DFT results

compound, symmetry, system, theory, result
ε-indium monoselenide, -, under uniaxial strain of +1.5% in the [112̄0] direction, r2SCAN+D3(BJ), lowest optical-branch frequency at the BZ center (negative for an imaginary mode) 16.67 cm⁻¹
Ga1 In1 N1 Sb1, Pmn2₁, -, HSE, ΔHf 0.1 eV per atom